Simulation summary

[DFT-r2SCAN] GeP, Si_P in a sheet, 1 of 24 replaced (remark: doubtful: a missing or small moment may come from starting with too little spin, or none): ΔE_sub = 1.59 eV
[DFT-PBEsol] GeHgSb₂ (I4̄2d, no. 122), Al_Ge, 1 of 10 replaced: ΔE_sub = -0.31 eV